{"formula": "Ti6GaSb", "sg": "Pm-3", "xc": "DFT (PBEsol)", "room-temperature resistivity [μΩ-cm]": 100}